Simulation summary

Mg₂TiZn in P4/mmm, No. 123 by DFT-PBEsol → density of states N(E) averaged over approximately E_F ± 0.2 eV 0.856 states/eV per atom, average electron speed at the Fermi level 3.177 10⁵ m/s